Formula; Case; Functional; Remark; Coulomb screening factor for atoms 2.2 Å apart
an isolated pair of neutral P and Sb atoms; lowest electronic state found, the interaction energy over the bare nuclei's repulsion; scalar-relativistic r²SCAN; not checked against measurements; -0.000696